First-principles data

rock-salt sodium iodide, I diffusion via vacancies, +1 charge state by r2SCAN meta-GGA → migration barrier (one hop, over the shortest distance, 4.57 Å) 0.76 eV
3C-silicon carbide, Al interstitial migration, +3 charge state by CCSD(T) embedded in RPA+ (remark: this method missed its lab check) → migration barrier (in all three dimensions) 3.11 eV
α-quartz silica, Fe interstitial migration, +2 charge state, unpaired electrons: 4 by RPA+ on HSE06's orbitals (remark: this method missed its lab check) → migration barrier (along [0 0 1]) 0.09 eV
ZnTe (F-43m), Ca migration by the interstitial mechanism, zinc-blende, charge +2 by HSE06 hybrid DFT → migration barrier (in all three dimensions) 1.39 eV
β-gallium oxide, N interstitial migration, +1 charge state, unpaired electrons: 2 by RPA+ on r²SCAN's orbitals (remark: If the spin changes on the way, to 0 unpaired electrons, the barrier in r2SCAN could be as low as 1.16 eV, or lower if opposite spins part; If the spin changes on the way, to 0 unpaired electrons, the barrier in HSE06 could be as low as 1.17 eV, or lower if opposite spins part; In r2SCAN, in the smaller cell, this record's own spin lies at only 1.11 eV at the highest saddle of the path with 0 unpaired electrons; this method missed its lab check) → migration barrier (along [0 1 0]) 1.70 eV
ordered zinc-blende In0.5Ga0.5As, Hf interstitial migration, +2 charge state by RPA+ on r²SCAN's orbitals → migration barrier (within the (0 0 1) plane) 1.09 eV
Sc2O3 (Ia-3), Au migration by the interstitial mechanism, bixbyite, charge -1 by r2SCAN meta-GGA (remark: In r2SCAN a form with the displaced host atom further from the guest, or the host further rearranged, lies up to 0.8 eV below the lowest compact form) → migration barrier (in all three dimensions) 1.41 eV
TiO2, Zn migration by the interstitial mechanism, anatase, charge +2 by CCSD(T) embedded in RPA+ (remark: this method missed its lab check) → migration barrier (in all three dimensions) 0.68 eV
HfSiO4, B migration by the interstitial mechanism, zircon-type, charge -1 by r2SCAN meta-GGA (remark: this method missed its lab check) → migration barrier (along [0 1 0]) 1.32 eV
bulk 2H-tungsten diselenide, Mn interstitial migration, +2 charge state, unpaired electrons: 5 by RPA+ on HSE06's orbitals (remark: this method missed its lab check) → migration barrier (within the (0 0 1) plane) 0.87 eV
α-quartz germanium dioxide, Ag interstitial migration, +1 charge state by r2SCAN meta-GGA → migration barrier (along [0 0 1]) 0.18 eV, upper bound on the migration barrier (in all three dimensions) 1.11 eV
GaAs (F-43m), Ru migration by the interstitial mechanism, zinc-blende, charge +2 by r2SCAN meta-GGA (remark: At the highest saddle the closed shell isn't the lowest electronic state; If the spin changes on the way, to 2 unpaired electrons, the barrier in r2SCAN in the smaller cell could be as low as 1.29 eV; If the spin changes on the way, to 4 unpaired electrons, the barrier in r2SCAN in the smaller cell could be as low as 1.36 eV) → migration barrier (in all three dimensions) 1.52 eV